DFT results

A surface Zn atom (bonded to 4 O; 1.3 Å below the adsorbate-free surface's top heavy atom; one of 3 alike) beside intact adsorbed Mo(CO)6 on hydroxyl-terminated wurtzite ZnO(0001) with bridging OH at a surface density of 5.6 nm⁻² (surface coverage 0.92 nm⁻²) was studied in PBEsol ΔSCF on r2SCAN+rVV10 geometries (remark: its lab check passed, but had no case like this; the slab has an unscreened polarization field; the slab's own field lowers the top's lines by roughly 0.2 eV against the substrate's; its calibration, in a metal, may not carry over; a bond of the surface opens), where its Zn 2p3/2 BE (vs. E_vac of the adsorbate-free surface, one-point calibration to experiment) equals 1024.41 eV.